DFT results

We ran r²SCAN+rVV10+SOC on the point defect Pb(Sn) in SnZrNb2S8 (P3m1) (1 in every 4 substituted) and found that its electronic density of states near the Fermi level (within about 0.4 eV) is 0.349 states/eV per atom. We ran DFT-r2SCAN on Ag4Zn2TiGeSe8 (C2) and found that its hole effective mass (harmonic mean over directions) is 1.008 m0 and its alloy formation enthalpy from the I-4 parent compounds Ag2ZnGeSe4 and Ag2ZnTiSe4 is -1.183 meV per atom. When a (1 0 0)-oriented surface of Y2ScGe2 (P4/mbm) (film thickness 10.9 Å) is calculated with HISS (remark: doubtful: it includes the strain energy of another functional's geometry), the surface energy γ is 1.58 J m-2. We ran r²SCAN+SOC on the point defect Vac(Ca)⁰ (site 2 of 2) in Ca2Au2PSb (P3m1) (simulation box of 24 atoms) (remark: doubtful) and found that its electronic density of states near the Fermi level (within about 0.4 eV) is 0.272 states/eV per atom. When the point defect Vac(Si)⁰ (site 4 of 4) in Co3NiSi8 (C2/m) (vs. pure elements, 36 atoms/cell) is calculated with DFT-r2SCAN (remark: doubtful: it includes the strain energy of another functional's geometry), the formation enthalpy is 2.09 eV. When Co2RhPd12 (C2/m) is calculated with DFT-HSE06 (remark: doubtful: the cells may be in different spin or electronic states, so their differences needn't come from the stated change), the net magnetization is 0.67 Bohr magnetons per atom. When the point defect B(C) in V4C2PS (P-6m2) (1 in every 8 substituted) is calculated with DFT-r2SCAN, the ΔE_sub is 0.12 eV. We ran DFT-PBEsol on a (0 0 1)-oriented surface of Ta8Pt (Fmmm) (film thickness 20.5 Å) and found that its calculated E_gap is 0.00 eV.